Simulation summary

compound  space group  method  calculated E_gap [eV]
CdZn5O6  R3  HSE06@PBE  2.17